First-principles data

crystal & space group & system & theory & remark & result \\
\hline
copper(I) tetracyanoborate & P-43m & - & PBEsol+DMFT & - & largest lasting moment of a d shell in the paramagnet 0.001 μB; largest instantaneous moment of a d shell 0.322 μB \\
U$_2$N$_2$Te & I4/mmm & +3.6% [100]/[001] shear strain & PET-OMat-S (machine-learned potential) & - & energy relative to the unstrained cell 2.224 meV/atom; shear stress 0.997 GPa \\
ZrCo$_5$ & Cmmm & - & PBEsol+DMFT & - & largest lasting moment of a d shell in the paramagnet 0.605 μB; largest instantaneous moment of a d shell 1.548 μB; mass enhancement of the quasiparticles 1.891 \\
MgCdZn$_2$O$_4$ & I-4m2 & - & MACE-MPA-0 (machine-learned potential) & - & elastic constant C44 71.93 GPa; Poisson's ratio (Hill average) 0.322; longitudinal speed of sound in a polycrystal 6.051 km/s; transverse speed of sound in a polycrystal 3.104 km/s; elastic Debye temperature 464.9 K \\
vanadium oxydichloride & C2/m & - & rev-vdW-DF2 & doubtful: it relaxed to a cell whose proportions differ from the given one's by over 8% & volume 18.2 Å³/atom \\
BaCaMnO4 & I4mm & - & r²SCAN+rVV10 & doubtful & mean electron mass 0.41 m_e \\
Ta$_2$CrOs & P4/mmm & - & HISS & - & elastic constant C13 155.2 GPa; elastic constant C33 571.9 GPa; elastic constant C44 112.4 GPa; Poisson's ratio (Hill average) 0.281; longitudinal speed of sound in a polycrystal 5.455 km/s; transverse speed of sound in a polycrystal 3.008 km/s \\
PbCrF$_6$ & I4/mmm & at the lattice parameters of PbMoF$_6$ & r2SCAN & - & density of states within about 0.2 eV of the Fermi level 0.708 states/eV per atom; spin polarisation near the Fermi level 100 % \\